r2SCAN+rVV10 gives AgMg₃PdP₃O₁₂ (C2/c, #15) an energy of formation of -2.41 eV/atom.
r2SCAN predicts that LuBa₂BO₂N₂ (P4/mmm, #123) has an energy of formation of -2.25 eV/atom.
r2SCAN gives the (011) face of Ti₂HfSi₆ (Cmcm, #63) a work function of 4.76 eV.
HSE06 gives MgBiSbO₆ (P4₂nm, #102) a volume of 11.8 Å³/atom.
r2SCAN predicts that Mo₃Li₄S₅ (P1̄, #2) has a shear modulus of 31 GPa and a Young's modulus of 79 GPa.
HSE06 predicts that YAg3Sc2S6 (P31m) has a theoretical band gap of 2.67 eV.
r2SCAN predicts that the (102) face of bismuth copper oxysulfide (BiCuOS) (P4/nmm, #129) has an ionization energy of 4.02 eV.
r2SCAN gives Ba6La3Cu6Ta3O25 (Cmmm) an energy of formation of -2.60 eV/atom.
r2SCAN gives LaNi2Si2 (I4/mmm) a spin polarisation of the current, negative for the minority spin of 0.00 %, a lowest plasma frequency of any direction of 4.32 eV, a highest plasma frequency of any direction of 5.16 eV, a resistivity times mean free path of 11.5 10⁻¹⁶ Ω m², a resistivity times mean free path, along the best axis of 10.1 10⁻¹⁶ Ω m² and a resistivity times mean free path, along the worst axis of 12.3 10⁻¹⁶ Ω m².
r2SCAN+U predicts that V₁₂Ag₁₁O₃₆ (C2, #5) has a shear modulus of 10 GPa and a Young's modulus of 27 GPa.
r2SCAN gives AlSc₃O₆ (Ia3̄, #206) an energy of formation of -3.66 eV/atom.
RPBE predicts that the (010) surface of LiV3Cu3 (Cmmm) has an adsorption energy of whole CO2 in RPBE of -0.46 eV.
HSE06 gives SnCs₂F₄ (I4/mmm, #139) a theoretical band gap of 3.12 eV.
r2SCANh predicts that InBiBa₂O₆ (Fm3̄m, #225) has a theoretical least direct gap of 0.99 eV, a density of 7.69 g/cm³ and an energy above competing phases of -37 meV/atom.
r2SCAN predicts that the (100) face of indium titanate (In₂TiO₅) (Cmcm, #63) has a surface energy of 0.93 J/m2.
r2SCAN predicts that V₈TaSn₂GdO₂₈ (P2₁, #4) has a density of 3.48 g/cm³, an energy above competing phases of 12 meV/atom and a cohesive energy of 5.94 eV/atom.
r2SCAN+rVV10 gives CdCa₃O₄ (P4/mmm, #123) a shear modulus of 77 GPa and a Young's modulus of 192 GPa.
r2SCAN gives Ta₂Hf₄CsN₉ (P1̄, #2) a density of 8.21 g/cm³, an energy above competing phases of 39 meV/atom and a cohesive energy of 6.87 eV/atom.
r2SCAN+rVV10 predicts that Sn3Se4S (C2/m) (no spin) has a volume of 32.4 Å³/atom.
r2SCAN predicts that La₁₄Na₂Ge₇Te₈ (R3̄m, #166) has a shear modulus of 30 GPa and a Young's modulus of 76 GPa.
an optimally tuned hybrid with spin-orbit coupling gives CaSrSi (Pnma, #62) a theoretical band gap of 0.81 eV.
r2SCAN+U predicts that NiZnGeO₄ (P4₁22, #91) has a bulk modulus of 193 GPa.
r2SCAN gives the (101̄) face of Ga₂GeO₅ (C2/c, #15) an ionization energy of 7.37 eV.
r2SCAN predicts that Ca₉Si₄O₁₈ (P2₁, #4) has a depth of the self-trapped hole's level of 3.63 eV, a hole self-trapping energy of 2.03 eV and a depth of the level of a hole self-trapped on O of 3.63 eV.